* Ga vacancy near the interface of Al2O3 on GaN(0001), 3.4 Å inside GaN from its Ga-polar (0001) interface with Al₂O₃ (interface 1), bonded to 4 N: TASK (remark: one site in one model; shallow levels aren't counted; the defect moves or rebonds away from this site; includes a wider rearrangement of the stack) preferred charge state in the p-type limit (Fermi level at the GaN VBM) 3 e, thermodynamically stable charge state at EF = E_CBM in GaN -3 e
* near-interface O vacancy in SiO₂/GaN(11̄00), 0.7 Å from interface 2 in a-SiO₂, coordinated by 1 Ga and 1 Si: HISS (remark: one site in one model; shallow levels aren't counted) preferred charge state in the p-type limit (Fermi level at the GaN VBM) 2 e, thermodynamically stable charge state at EF = E_CBM in GaN 0.00 e